First-principles data

- AlCuCaLi(110) slab [F-43m]: PBEsol work function φ 2.9 eV
- YMgGaO4 [Pnma]: r2SCAN V/N 11 A^3/atom
- Bi2Ta4Ti2HfNa [P4/mmm]: r2SCAN magnetization M 0.0 μ_B/atom
- Mn3Pd2Ge4 [Pm]: r2SCAN density ρ 7.58 g/cc, cohesive energy (E_coh) 3.87 eV per atom, density of states at the Fermi energy 0.347 per eV per atom
- CuMg4O5 [C2/m]: r²SCAN+U modulus of rigidity (G) 109 GPa, Young's modulus 268 GPa
- HfMgRb2S4 [P2/c]: r²SCAN+rVV10 formation energy per atom -1.7 eV per atom
- Sc2ZrGe5Se [Pmmn]: r2SCAN density ρ 6.14 g/cc, cohesive energy (E_coh) 4.74 eV per atom, density of states at the Fermi energy 0.302 per eV per atom
- Ga2Zn2S5 [P1]: r2SCAN incompressibility 52 GPa
- Zr21S8 [I4/m]: r2SCAN incompressibility 126 GPa
- HfMgAs2 [Pnnm]: r2SCAN incompressibility 93 GPa
- Pt2Ge(103) slab [I4/mmm]: r2SCAN work function φ 5.0 eV
- AlZrNi2 [Fm-3m]: r2SCAN incompressibility 164 GPa